Calculations on an m-ZrO2 (010) slab in vacuum (P21/c, 6 cation layers) (with 1 × (3 O → 2 N) substitution on each surface per 27 Å² cell) with r²SCAN+rVV10 (remark: not checked against measurements) yield an interlayer relaxation between cation layers 1 and 2 relative to the bulk (numbered from the surface, averaged over both faces) of -17.3 %, an interlayer relaxation between cation layers 2 and 3 relative to the bulk (numbered from the surface, averaged over both faces) of 0.5 % and an interlayer relaxation between cation layers 3 and 4 relative to the bulk (numbered from the surface, averaged over both faces) of -0.2 %.
With r²SCAN+rVV10, we obtain for a freestanding HfO2 membrane with (001) faces and 2 cation layers, derived from the tetragonal P42/nmc polymorph (indexed with a = 3.6 Å, b = 3.6 Å, c = 5.2 Å, coverage of 2 H2O per 25 Å² on each surface) (remark: not checked against measurements; it may have no barrier to the lower form; sensitive to the arrangement of H; only metastable) an interlayer relaxation between cation layers 1 and 2 relative to the bulk (numbered from the surface with the higher vacuum level) of -1.5 %.